Computed values

With r2SCAN+rVV10, we obtain for the reaction [C8H10O2Si]H* + RuO4 → [C8H10O2Si]ORuO2(OH)* at a full inhibitor layer of trimethoxy(phenyl)silane (bound by SiPh(OMe)3 + H* → SiC8H11O2* + CH4O; 2.1 per nm²) on amorphous SiO<sub>2</sub> surface bearing 4.1 OH groups per nm² (1.45 nm² cell) (remark: not checked against measurements; one patch of a glass that a learned potential made; the slab has a lower form) a TS energy relative to separated reactants of 0.26 eV, an E<sub>a</sub> from the adsorbed state of 0.79 eV and a ΔE<sub>rxn</sub> (separated reactants → adsorbed products) of -1.63 eV.

Calculations on a N–H defect pair (N<sub>O</sub>–H<sub>i</sub>) in monoclinic HfO<sub>2</sub> (on the O site with 3 Hf neighbours at a mean 2.08 Å, net spin 0 μB at charge +2 and 1 μB at charge +1) with DD-r2SCAN + one-dimensional multiphonon theory with HSE06 coupling (remark: a lower electronic state was found; one charge is never the lowest (negative U); the carrier changes its orbital on the way; one vibration describes it poorly; the host also self-traps holes; such values missed their lab check badly, and real capture can be far faster) yield a hole capture cross section by direct multiphonon emission at 300 K for the defect in charge state +1 of 1.3e-20 cm².

Calculations on a Ga atom (with a share of the trapped electrons; neighbours O at 1.82, 1.87 and 1.93 Å; nearest metal Ga at 2.34 Å; 4.9 Å from the defect) at interstitial H (charge -1; as a hydroxyl; nearest metals Ga at 2.4 Å, Zn at 2.5 Å, Zn at 2.6 Å, Zn at 2.7 Å and Ga at 2.9 Å) in a-In–Ga–Zn–O with cation ratio In:Ga:Zn = 1:3:6 with LAK on r2SCAN geometries (remark: such values missed their lab check; a learned potential made the glass; metals trap two of the electrons, and in HSE06 such forms are almost never as stable as charge +1; includes a lasting rearrangement of the glass; the sign means little, as η is near 1) yield a ⁷¹Ga NMR quadrupolar coupling parameter C_Q of -20.1 MHz and a quadrupolar asymmetry parameter η<sub>Q</sub> of 0.86.

Calculations on the gas-phase dissociation ZrCp2Me2⁻ → ZrCp2Me⁻ + CH3 with ωB97M-V//ωB97X-D3(BJ) (remark: not checked against measurements; a ground state's spin is unsure) yield an energy change on dissociation at 0 K of 2.65 eV.

Calculations on a Zn atom (neighbours O at 1.98, 2.01 and 2.09 Å; nearest metal Zn at 2.73 Å; 1.57 Å from the defect) with the most spin in its sphere at an O vacancy (charge +1; the missing O was bonded to 1 Ga and 2 Zn; nearest metals Zn at 1.6 Å, Zn at 2.0 Å, Ga at 2.8 Å, Ga at 3.2 Å and Ga at 3.4 Å) in amorphous Ga-Zn oxide (Ga:Zn = 1:1) with r²SCAN (remark: not checked against measurements; a learned potential made the glass; the isotropic part lacks core polarization; this form is never the stable one in HSE06) yield an isotropic ⁶⁷Zn hyperfine coupling constant of 622 MHz, a principal ⁶⁷Zn hyperfine coupling constant of smallest magnitude of 611 MHz, an intermediate-magnitude principal value of the ⁶⁷Zn hyperfine tensor of 611 MHz and a zinc-67 principal hyperfine parameter A of largest magnitude of 645 MHz.

Calculations on the gas-phase ion-pair formation e⁻ + AlF3(PMe3) → AlF2(PMe3)⁺ + F⁻ + e⁻ with B2GP-PLYP-D3(BJ)//ωB97X-D3(BJ) (remark: not checked against measurements) yield a thermochemical reaction threshold ΔE(0 K) of 9.26 eV.

With HISS, we obtain for an interstitial C atom in alpha-Al<sub>2</sub>O<sub>3</sub> (net spin 1 μB at charge -1 and 0 μB at charge -2) (remark: such values missed their lab check) a classical (Franck-Condon) emission energy for radiative electron capture at charge -1 of 1.07 eV, a vertical absorption energy for exciting an electron from the defect at charge -2 to the conduction band of 5.11 eV, a classical (Franck-Condon) emission energy for radiative hole capture at charge -2 of 4.34 eV and a vertical photoionization energy for hole emission from charge state -1 of 8.38 eV.

Calculations on the NH adsorbate on W(110) with rev-vdW-DF2 yield a d<sub>min</sub>(N–W), adsorbate N to surface W of 2.11 angstrom and a N–H bond length in the adsorbate of 1.02 angstrom.